Compound	System	Method	Remark	Result
Al2O3 on 4H-SiC(0001)	O atom (bonded to 1 Si at 1.67 Å and 3 Al at 1.94 to 2.19 Å; 0.8 Å into the amorphous Al2O3 from the interface at the Si face (0001) of 4H-SiC) in a stack	HSE06 ΔSCF	atoms' shifts narrowly missed their lab check; one small model of the interface	O 1s core-electron binding energy shift (ΔCEBE), with the a-Al2O3 interior average set to zero -0.32 eV
clean TiN(100)	O atom (bonded to Ti of the surface; one of 3 alike) of reacted O3 (split into 3 × O (on Ti)), areal coverage of 0.86 per square nanometer	RPBE ΔSCF on r2SCAN+rVV10 geometries	not checked against measurements; other products may be lower	O 1s core-level shift vs. O-bonded O in gaseous O3 (adsorbate-free surface work function added to the binding energy) -10.23 eV
amorphous Al2O3 between Mo(110) electrodes	O atom (bonded to 3 Al at 1.76 to 1.82 Å; 4.9 Å into the amorphous Al2O3 from the electrode's outer plane) in a stack	r2SCAN ΔSCF	atoms' shifts narrowly missed their lab check; one small model of the interface; the stack has a lower, rebuilt form; the shift's zero is unsure by a few tenths of an eV	O 1s binding energy shift relative to the average in amorphous Al2O3 at 3 to 5.5 Å from the metal 0.63 eV
am-In2O3	O atom (neighbours In at 2.09 Å (which has 6 O), In at 2.09 Å (5 O), In at 2.23 Å (5 O); 3.59 Å from the defect) at an O vacancy (charge +2; the missing O was bonded to 3 In; nearest metals In at 2.5 Å, In at 2.9 Å, In at 3.2 Å, In at 3.6 Å and In at 3.8 Å)	r2SCAN ΔSCF	not checked against measurements; a learned potential made the glass; includes a lasting rearrangement of the glass; without the cell's charged background, about 0.2 eV higher per unit of positive charge	core-electron binding energy shift ΔCEBE of O 1s from the O mean in the defect-free film -0.34 eV
ZrO2/SiO2 on Si(001)	mean line of the regular O atoms inside the amorphous SiO2 on the channel's lower face in a stack	PBEsol ΔSCF on HSE06 geometries	one small model of the interface; includes this model's interface dipole	shift in oxygen 1s binding energy from the average for atoms inside the amorphous SiO2 layer atop the channel 0.01 eV
hydroxylated α-cristobalite SiO2(101) (single silanols, 4.9 OH/nm²)	O atom (in Cl3H2MoO2; bonded to H and Mo; donating an H bond to O; one of 2 alike) of the adsorbed product of the step O-MoOCl3* + H2O → O-MoCl3(OH)2* (earlier: MoOCl4 binds at O-H and loses Cl as HCl), areal coverage of 0.61 per square nanometer	HSE06 ΔSCF on r2SCAN+rVV10 geometries	not checked against measurements; the product may have lower forms	O 1s core-level shift with respect to Mo-bound O in gaseous MoOCl4 -1.28 eV
bare hexagonal La2O3(0001)	O atom (in CH3O; bonded to C, and to 3 La of the surface; accepting an H bond from O) of reacted MeOH (split into CH3O (on La) and H (on La and O)), coverage 0.83 per nm²	r2SCAN ΔSCF on r2SCAN+rVV10 geometries	its lab check passed, but had no case like this; the substrate's O line converged slowly; other products may be lower; a little less sure, as it converged slowly	O 1s binding energy shift relative to the substrate peak 1.89 eV; final-state relaxation term in BE(O 1s) − BE(substrate O 1s) 1.12 eV
interface model of monoclinic HfO2(001) on a-SiO2	O atom (bonded to 1 H at 0.96 Å and 2 Hf at 2.09 to 2.11 Å; bonded to the added H; 0.3 Å into the monoclinic HfO2 from the interface) at interstitial H (charge +1; 0.4 Å into the amorphous SiO2 from the interface) in a stack	HSE06 ΔSCF	atoms' shifts narrowly missed their lab check; one small model of the interface	O 1s XPS chemical shift from the mean line inside the monoclinic HfO2 layer of the defect-free stack 2.00 eV
ZnO	vacancy-nitrogen pair (v_{O}–N_{O}), charge -1, atom: O with 4 Zn at 1.96 to 2.03 Å, 3.2 Å from the defect	HSE06 ΔSCF on r2SCAN geometries	such values missed their lab check	ΔE_B(O 1s) relative to the perfect crystal -0.66 eV
amorphous oxide of In and Ga in the atomic ratio 1:2	O atom (neighbours Ga at 1.89 Å (which has 4 O), Ga at 2.02 Å (5 O), In at 2.14 Å (5 O), In at 2.57 Å (5 O), In at 2.60 Å (6 O); 2.68 Å from the defect) at an O vacancy holding one H (charge -1; as H on metal; the missing O was bonded to 4 In; nearest metals In at 2.0 Å, In at 2.1 Å, In at 2.2 Å, In at 2.8 Å and Ga at 3.3 Å)	HSE06 ΔSCF on r2SCAN geometries	not checked against measurements; a learned potential made the glass; metals trap two of the electrons, and in HSE06 such forms are almost never as stable as charge +1; without the cell's charged background, about 0.2 eV higher per unit of positive charge	core-electron binding energy shift ΔCEBE of O 1s from the O mean in the defect-free film -0.33 eV
amorphous InGaZnO4	O atom (neighbours Ga at 1.90 Å (which has 4 O), Ga at 1.90 Å (4 O), Zn at 2.09 Å (4 O), Zn at 2.20 Å (5 O); 2.72 Å from the defect) at an O vacancy (charge +2; the missing O was bonded to 1 Ga and 3 Zn; nearest metals Zn at 2.1 Å, Zn at 2.6 Å, Zn at 2.7 Å, Ga at 2.9 Å and In at 3.5 Å)	r2SCAN ΔSCF	not checked against measurements; a learned potential made the glass; without the cell's charged background, about 0.2 eV higher per unit of positive charge	core-electron binding energy shift ΔCEBE of O 1s from the O mean in the defect-free film 0.29 eV
overlayer of Al2O3 on (001)-oriented In0.5Ga0.5As terminated by cations	O atom (bonded to 2 Al at 1.73 to 1.83 Å with an angle of 131°; 4.6 Å from the defect's centre; 2.7 Å into the amorphous Al2O3 from the interface) at an As vacancy (charge +3; 1.9 Å into the In0.5Ga0.5As from the interface) in a stack	r2SCAN ΔSCF on HSE06 geometries	atoms' shifts narrowly missed their lab check; one small model of the interface; the alloy is an ordered stand-in; includes a wider rearrangement of the stack; a bond of the stack has broken; not converged with the cell's size	ΔE_B(O 1s) referenced to the average line position inside the a-Al2O3 layer without the defect -0.76 eV
amorphous oxide of Ga and Zn in the atomic ratio 2:1	O atom (neighbours Ga at 1.80 Å (which has 4 O), Ga at 1.90 Å (6 O), Zn at 1.99 Å (4 O)), melt-quench model no. 2, without defects	HSE06 ΔSCF on r2SCAN geometries	not checked against measurements; a learned potential made the glass	core-electron binding energy shift ΔCEBE of O 1s from the O mean in the defect-free film -0.56 eV
surface-hydroxylated m-HfO2(-111) (2.3 OH_t and 2.3 OH_br per nm²)	O atom (in CH3O3S; bonded to S) of reacted MeSO3H (split into CH3O3S (on Hf) and H (on O)), areal coverage of 0.76 per square nanometer	r2SCAN ΔSCF on r2SCAN+rVV10 geometries	not checked against measurements; other products may be lower	O 1s binding energy shift relative to O bonded to S in gas-phase methanesulfonic acid -1.57 eV; initial-state part of the O 1s shift (relative to O bonded to S in gaseous MeSO3H) -0.19 eV; final-state (screening) part of the O 1s shift (relative to O bonded to S in gaseous MeSO3H) -1.38 eV
amorphous InGaZnO_x (In/Ga/Zn molar ratio 5/1/6)	O atom (neighbours Ga at 1.86 Å (which has 4 O), In at 2.12 Å (5 O), In at 2.28 Å (6 O), In at 2.47 Å (5 O); 2.33 Å from the defect) at interstitial H (charge -1; as H on metal; nearest metals In at 1.9 Å, Zn at 1.9 Å, Zn at 2.4 Å, In at 2.5 Å and Ga at 3.2 Å)	HSE06 ΔSCF on r2SCAN geometries	not checked against measurements; a learned potential made the glass; usually not the lowest form at this charge; without the cell's charged background, about 0.2 eV higher per unit of positive charge	core-electron binding energy shift ΔCEBE of O 1s from the O mean in the defect-free film 0.19 eV
amorphous InGaZnO_x (In/Ga/Zn molar ratio 10/1/1)	O atom (of a hydroxyl; neighbours In at 2.08 Å (which has 5 O), In at 2.12 Å (5 O); H at 1.008 Å; 1.01 Å from the defect) at interstitial H (charge -1; as a hydroxyl; nearest metals In at 2.6 Å, In at 2.6 Å, In at 2.8 Å, In at 2.9 Å and In at 3.0 Å)	HSE06 ΔSCF on r2SCAN geometries	a learned potential made the glass; it may ionize in a larger cell; metals trap two of the electrons, and in HSE06 such forms are almost never as stable as charge +1; includes a lasting rearrangement of the glass; without the cell's charged background, about 0.2 eV higher per unit of positive charge	core-electron binding energy shift ΔCEBE of O 1s from the O mean in the defect-free film 1.04 eV